With HSE06, we obtain for the (101) surface of RhNi2Zn3 [P4/mmm] (8.3 Å film) a density of states within about 0.2 eV of the Fermi level of 0.328 states/eV per atom.